CaMo16O44 in R-3 | DFT-r2SCAN | volume: 15.2 Å^3/atom